First-principles data

When Ge substituting for P (8-fold site) in Sr3Cd2P4 (C2/m) (1 in 16) is calculated with r²SCAN+D3(BJ)-ATM (remark: doubtful: the moment doesn't fit the electron count, so bands are partly filled on this k-mesh), the theoretical HOMO-LUMO energy gap ΔE_HL is 0.000 eV.
When a Ta atom occupying a Ga lattice site in Ga2S2Te (#109) (site fraction 1/16) is calculated with HSE06 hybrid DFT, the theoretical HOMO-LUMO energy gap ΔE_HL is 1.377 eV, the M_tot per cell is 2 μB and the largest single-site spin moment (m_max) is 1.060 μB.